Q: What does DFT (r2SCAN) give for BaTa₂F₁₂ (P1) (remark: without LO-TO splitting)?
A: The highest optical phonon frequency at Γ is 715 cm-1.

Q: What does HSE06+SOC give for Bi₄SnS₇ (P3̄m1)?
A: The a-axis electrical conductivity per relaxation time σ/τ of the undoped material at room temperature is 0.00037 ×10¹⁸ per Ω m s, the a-axis electrical conductivity per relaxation time σ/τ of the undoped material at 600 K is 0.12 ×10¹⁸ per Ω m s and the a-axis electrical conductivity per relaxation time σ/τ of the undoped material at 900 K is 0.90 ×10¹⁸ per Ω m s.

Task: estimate the r²SCAN+SOC result for valence-band holes in ZnWN₂ (P6₃/mmc) (remark: The undoped crystal's own electrons and holes change the coefficient by 10 μV/K or more up to 10¹⁸ per cm³ at 600 K and up to 10¹⁹ at 900 K, and the second set's often at heavier doping and lower temperature too. Those values, of which some even have their sign reversed, hang on the gap, and on giving electrons and holes the same relaxation time. r2SCAN usually makes a gap too narrow. HSE06 gives these bands a gap of 0.95 eV).
Answer: peak thermoelectric power factor per relaxation time at room temperature 3.2 ×10¹⁰ W/(m K² s), peak thermoelectric power factor per relaxation time at 600 K 10 ×10¹⁰ W/(m K² s) and peak thermoelectric power factor per relaxation time at 900 K 19 ×10¹⁰ W/(m K² s)

Q: What does DFT (r2SCAN) give for CuIn₂SeS₃ (P1)?
A: The average on-site force constant of Cu is 86 N/m, the average on-site force constant of In is 139 N/m, the average on-site force constant of Se is 108 N/m and the average on-site force constant of S is 119 N/m.

Q: What does DFT (r2SCAN) give for NdOF (Pnma) (at 300 K)?
A: The wavenumber below which vibrational modes carry 50% of the heat current is 65 cm-1 and the wavenumber below which vibrational modes carry 90% of the heat current is 270 cm-1.

Q: What does hybrid DFT (HSE06) give for valence-band holes in SmMgGa (P6̄2m)?
A: The thermoelectric power at 900 K and a carrier density of 1e+18 cm⁻³ is -30 uV/K, the thermoelectric power at 900 K and a carrier density of 1e+19 cm⁻³ is -30 uV/K, the thermoelectric power at 900 K and a carrier density of 1e+20 cm⁻³ is -23 uV/K and the thermoelectric power at 900 K and a carrier density of 1e+21 cm⁻³ is 42 uV/K.

Task: estimate the DFT (r2SCAN) result for MgCdO₂ (Cm).
Answer: elastic constant C44 41.4 GPa, elastic constant C55 36.4 GPa, elastic constant C66 21.4 GPa, elastic constant C15 3.7 GPa, elastic constant C25 13.3 GPa and elastic constant C35 -23.6 GPa

Task: estimate the DFT (r2SCAN) result for alpha-Zn₃(PO₄)₂ (C2/c).
Answer: most intense Raman peak 86 cm-1, area fraction of the most intense Raman line in per cent 17, absolute Raman scattering efficiency of the strongest line 27 ×10⁻⁹ per cm per sr, total Raman efficiency S_tot 160 ×10⁻⁹ per cm per sr and average electronic dielectric constant 2.72

Task: estimate the r²SCAN+SOC result for negative charge carriers (e⁻) in Ru₂As₃P (Pm) (remark: The undoped crystal's own electrons and holes change the coefficient by 10 μV/K or more up to 10¹⁹ per cm³ at 600 K and up to 10²⁰ at 900 K, and the second set's often at heavier doping and lower temperature too. Those values, of which some even have their sign reversed, hang on the gap, and on giving electrons and holes the same relaxation time. r2SCAN usually makes a gap too narrow. HSE06 gives these bands a gap of 0.84 eV).
Answer: thermoelectric power at 900 K and a carrier density of 1e+18 cm⁻³ 12 uV/K, thermoelectric power at 900 K and a carrier density of 1e+19 cm⁻³ -154 uV/K, thermoelectric power at 900 K and a carrier density of 1e+20 cm⁻³ -289 uV/K and thermoelectric power at 900 K and a carrier density of 1e+21 cm⁻³ -139 uV/K

Q: What does r²SCAN+SOC give for GeS₂ (P4₂/nmc)?
A: The undoped thermopower S at 900 K with relaxation time inversely proportional to the DOS is -804 uV/K.

Task: estimate the HSE06+SOC result for valence-band holes in BaSrTe₂ (R3̄m).
Answer: peak thermoelectric power factor per relaxation time at room temperature 5.7 ×10¹⁰ W/(m K² s), peak thermoelectric power factor per relaxation time at 600 K 16 ×10¹⁰ W/(m K² s) and peak thermoelectric power factor per relaxation time at 900 K 29 ×10¹⁰ W/(m K² s)

Task: estimate the DFT (r2SCAN) result for clinoenstatite (MgSiO3) (P21/c).
Answer: rms displacement of O along the a axis at 298 K 0.071 angstrom, rms vibrational amplitude of O in the b direction at 298 K 0.077 angstrom and rms thermal displacement of O atoms parallel to c at 298 K 0.071 angstrom

Task: estimate the DFT (r2SCAN) result for SrB₂C₂ (I4/mcm) (at 300 K).
Answer: wavenumber below which vibrational modes carry 50% of the heat current 224 cm-1 and wavenumber below which vibrational modes carry 90% of the heat current 623 cm-1

Task: estimate the r²SCAN+rVV10 result for BaLaCuTe₃ (Pnma) (at 300 K).
Answer: ω at 50% κph accumulation (100 nm grains) 38 cm-1 and ω at 90% κph accumulation (100 nm grains) 95 cm-1

Q: What does DFT (r2SCAN) give for Ba₃Al₂Si₂ (Immm)?
A: The Drude plasma frequency in the a direction is 3.0 eV, the Drude plasma frequency along b is 2.0 eV and the ωp (E ∥ c) is 0.62 eV.

Task: estimate the r²SCAN+SOC result for negative charge carriers (e⁻) in BiInSe₃ (R3m) (remark: The undoped crystal's own electrons and holes change the coefficient by 10 μV/K or more up to 10¹⁸ per cm³ at 600 K and up to 10¹⁹ at 900 K, and the second set's often at heavier doping and lower temperature too. Those values hang on the gap, and on giving electrons and holes the same relaxation time. r2SCAN usually makes a gap too narrow. HSE06 gives these bands a gap of 0.64 eV).
Answer: thermoelectric power at room temperature and a carrier density of 1e+18 cm⁻³ -347 uV/K, thermoelectric power at room temperature and a carrier density of 1e+19 cm⁻³ -160 uV/K, thermoelectric power at room temperature and a carrier density of 1e+20 cm⁻³ -63 uV/K and thermoelectric power at room temperature and a carrier density of 1e+21 cm⁻³ -39 uV/K